DFT results

## ordered Ga0.2Al0.8Sb (Imm2)
r2SCAN+rVV10 results
formation enthalpy: -0.23 eV/atom

## Cl5LiMnTl2 (Cmc21)
r2SCAN+U+rVV10 results
distance to the convex hull: 26 meV atom⁻¹
density ρ: 4.72 g/cm3
ΔEf with SOC: -1.474 eV/atom